DFT results

Task: estimate the r2SCAN+D4 result for a freestanding sheet of In6TeSSe4 in #8 (layer count 1).
Answer: orientationally averaged effective hole mass (harmonic average) 0.316 mₑ

Q: What does DFT-PBE give for In4AlGaP2As4 in P1?
A: The orientationally averaged effective hole mass (harmonic average) is 0.087 mₑ.

Task: estimate the LAK result for a freestanding sheet of BiSbS3.
Answer: orientationally averaged effective hole mass (harmonic average) 1.171 mₑ

Q: What does DFT (LDA) give for ordered W0.75Mo0.25S2 in #8?
A: The orientationally averaged effective hole mass (harmonic average) is 0.641 mₑ.

Task: estimate the r2SCAN+D3(BJ) result for Mg6SbPAs2 in Fmm2 (remark: doubtful).
Answer: orientationally averaged effective hole mass (harmonic average) 0.641 mₑ

Q: What does non-SCC DFTB+LJ (tight binding) give for r-boron nitride in #160?
A: The orientationally averaged effective hole mass (harmonic average) is 0.981 mₑ.

Task: estimate the rVV10 result for a sheet of PbZnO2 in P4mm (2 layers).
Answer: orientationally averaged effective hole mass (harmonic average) 0.573 mₑ

Task: estimate the revPBE result for ordered In0.2Al0.8Sb in #160.
Answer: orientationally averaged effective hole mass (harmonic average) 0.160 mₑ

Q: What does r2SCAN+D3(BJ) give for InAlO3 in Cm?
A: The orientationally averaged effective hole mass (harmonic average) is 2.788 mₑ.

Q: What does r2SCAN+D3(BJ) give for antimony(III) sulfide in #62?
A: The orientationally averaged effective hole mass (harmonic average) is 0.576 mₑ.

Q: What does DFT-r2SCAN give for SnTi2HfY4O14 in #12 (remark: doubtful)?
A: The orientationally averaged effective hole mass (harmonic average) is 1.162 mₑ.

Q: What does DFT-PBEsol give for GaIn6ScO12 in #146 (remark: doubtful)?
A: The orientationally averaged effective hole mass (harmonic average) is 3.043 mₑ.

Task: estimate the DFT-PBE result for TlTiPSe5 in C2/m (remark: doubtful).
Answer: orientationally averaged effective hole mass (harmonic average) 1.155 mₑ

Task: estimate the DFT-r2SCAN result for Al2InScN4 in #6 (remark: doubtful).
Answer: orientationally averaged effective hole mass (harmonic average) 3.780 mₑ

Task: estimate the DFT (LDA) result for SnGeS2Se2 in #5 (remark: doubtful).
Answer: orientationally averaged effective hole mass (harmonic average) 0.695 mₑ

Task: estimate the DFT-PBE result for GaAl4InN6 in #8 (remark: doubtful).
Answer: orientationally averaged effective hole mass (harmonic average) 1.329 mₑ

Task: estimate the TPSS result for ordered ZnSe0.5Te0.5 in #156.
Answer: orientationally averaged effective hole mass (harmonic average) 0.234 mₑ

Task: estimate the rev-vdW-DF2 result for BaPbN2C2S2Cl2 in Pm (remark: doubtful).
Answer: orientationally averaged effective hole mass (harmonic average) 0.994 mₑ

Q: What does DFT-PBEsol give for Zn6As2PBr3 in #1?
A: The orientationally averaged effective hole mass (harmonic average) is 0.444 mₑ.

Q: What does DFT-PBE give for Ta2Ag3NaSb2O12 in #146?
A: The orientationally averaged effective hole mass (harmonic average) is 2.560 mₑ and the enthalpy of mixing ΔH_mix from the R-3 end members Ag2TaSbO6 and Na2TaSbO6 is -0.560 meV atom⁻¹.

Q: What does optB88-vdW give for a freestanding sheet of ordered HfS0.75Se1.25 in #8 (2 ML)?
A: The orientationally averaged effective hole mass (harmonic average) is 0.195 mₑ.

Q: What does rev-vdW-DF2 give for WMoSeTe3 in Pm?
A: The orientationally averaged effective hole mass (harmonic average) is 1.986 mₑ.

Task: estimate the DFT-PBEsol result for TiZrHfGeO8 in #82.
Answer: orientationally averaged effective hole mass (harmonic average) 2.027 mₑ

Q: What does DFT-PBE give for monoclinic GaInO3 (remark: doubtful)?
A: The orientationally averaged effective hole mass (harmonic average) is 0.567 mₑ.

Q: What does DFT-PBEsol give for Li4TaNb3O12 in R3?
A: The orientationally averaged effective hole mass (harmonic average) is 2.143 mₑ and the enthalpy of mixing ΔH_mix from the R3c end members LiNbO3 and LiTaO3 is 1.276 meV atom⁻¹.

Q: What does rev-vdW-DF2 give for GeBi2S2Te2 in #160?
A: The orientationally averaged effective hole mass (harmonic average) is 0.622 mₑ.

Task: estimate the DFT (LDA) result for YNbO4 in P2/c.
Answer: orientationally averaged effective hole mass (harmonic average) 1.732 mₑ

Q: What does DFT-PBEsol give for GeSn2N4 in #11 (remark: doubtful: two programs disagree under PBEsol)?
A: The orientationally averaged effective hole mass (harmonic average) is 4.101 mₑ.

Q: What does DFT-PBEsol give for Hg2Cd5Mg3S2Se8 in #6?
A: The orientationally averaged effective hole mass (harmonic average) is 0.174 mₑ and the enthalpy of mixing ΔH_mix from the R3m end members Cd4HgSSe4 and Mg4HgSSe4 is 4.941 meV atom⁻¹.

Task: estimate the PBE+D3(BJ) result for ordered SnS1.4Se0.6 in #8 (remark: doubtful).
Answer: orientationally averaged effective hole mass (harmonic average) 0.564 mₑ

Q: What does r2SCAN+D3(BJ) give for ordered CdTe0.5S0.5 in #115?
A: The orientationally averaged effective hole mass (harmonic average) is 0.249 mₑ, the Hill shear modulus is 14.54 GPa, the aggregate Young's modulus Y (VRH) is 39.84 GPa, the ν_VRH is 0.370, the v_L (polycrystal) is 3.615 km/s and the aggregate shear-wave velocity V_S is 1.643 km/s.

Q: What does r2SCAN+rVV10 give for a freestanding sheet of ordered InTe0.5Se0.5 in #8 (layer count 1)?
A: The orientationally averaged effective hole mass (harmonic average) is 3.518 mₑ.